DFT results

With DFT-r2SCAN, we obtain for monoclinic YScTa2Ir4Sb3P (space group Pm) a ΔEf of -0.86 eV per atom.
Calculations on Ga4AlN2P3 (space group R3m) with DFT (LDA) (remark: doubtful: it includes the strain energy of another functional's geometry) yield a ΔEf of -0.38 eV per atom.
Calculations on cubic CoNi7 (space group Fm-3m) with PET-OMat-S (machine-learned potential) yield a ΔEf of 0.01 eV per atom.
With DFT (LDA), we obtain for hexagonal Pd3Ni7 (space group P-6m2) (remark: doubtful: it includes the strain energy of another functional's geometry) a ΔEf of 0.13 eV per atom.
With SevenNet-l3i5 (machine-learned potential), we obtain for tetragonal Mn2PdNi9 (space group P4/mmm) a ΔEf of -0.05 eV per atom.
With MS-B86bl, we obtain for orthorhombic FrNa2Bi (space group Pmmn) (remark: doubtful: it includes the strain energy of another functional's geometry) a ΔEf of -0.34 eV per atom.
With optPBE-vdW, we obtain for monoclinic CsRbIn2Br4 (space group C2) a ΔEf of -1.50 eV per atom.
With PET-OMat-S (machine-learned potential), we obtain for monoclinic Mg2CdHgZn2Te6 (space group C2) a ΔEf of -0.54 eV per atom.
Calculations on orthorhombic ZrIrP (space group Pnma) with DFT-PBEsol yield a ΔEf of -1.26 eV per atom.
Calculations on Ti4TaNbP2 (space group Amm2) with DFT-PBEsol yield a ΔEf of -0.88 eV per atom.
With DFT-r2SCAN, we obtain for hexagonal Zr3Ti3CoSe2 (space group P-62m) a ΔEf of -0.80 eV per atom.
With DFT-PBEsol, we obtain for rock-salt uranium antimonide a ΔEf of 0.02 eV per atom. Experimentally, it has a formation enthalpy of -138.5 kJ/mol (298.15 K, direct reaction calorimetry).
Calculations on monoclinic Sb5As3Se12 (space group Pm) with DFT (LDA) (remark: doubtful: it includes the strain energy of another functional's geometry) yield a ΔEf of -0.17 eV per atom.
Calculations on orthorhombic Nb6Ta4MoTi (space group Imm2) with DFT-PBEsol yield a ΔEf of -0.01 eV per atom.
With r2SCAN+rVV10+SOC, we obtain for YAgSe2 (space group P212121) (remark: doubtful: it includes the strain energy of another functional's geometry) a ΔEf of -1.42 eV per atom.
With SCAN+rVV10, we obtain for orthorhombic V2Fe5Pt (space group C222) (remark: doubtful: it includes the strain energy of another functional's geometry) a ΔEf of -0.21 eV per atom.
With PET-OMAD-S (machine-learned potential), we obtain for tetragonal Hg2SeTe (space group I-42m) a ΔEf of -0.16 eV per atom.
Calculations on monoclinic InBNP (space group Cm) with DFT-HSE06 (remark: doubtful: it includes the strain energy of another functional's geometry) yield a ΔEf of 0.19 eV per atom.
Calculations on rhombohedral LiSbF6 (lithium hexafluoroantimonate) (space group R-3) with PET-MAD-S 1.6+D3(BJ) (machine-learned potential) yield a ΔEf of -2.76 eV per atom.
Calculations on B-vanadium pentoxide (space group C2/c) with DFT-r2SCAN yield a ΔEf of -2.46 eV per atom. As measured, V2O5 (Pmmn) has a formation enthalpy of -370.6 kcal/mol, or -2.296 eV/atom (298.15 K).
Calculations on orthorhombic Pt2Ge (space group Pnma) with DFT-PBEsol yield a ΔEf of -0.36 eV per atom.
Calculations on tetragonal Hf4GeSi (space group P4/mcc) with TM (remark: doubtful: it includes the strain energy of another functional's geometry) yield a ΔEf of -0.83 eV per atom.
Calculations on Ag2Te2S (space group C2/m) with DFT-PBEsol yield a ΔEf of 0.03 eV per atom.
Calculations on tetragonal Pd4Pt4SiGe3 (space group I4mm) with DFT-HSE06 yield a ΔEf of -0.69 eV per atom.